Simulation summary

Al₃AgNiCo (space group P4mm)
functional: LDA
remark: doubtful: it includes the strain energy of another functional's geometry
ΔE relative to the I4/mmm ordered structure (100% unlike pairs): -9.265 meV/atom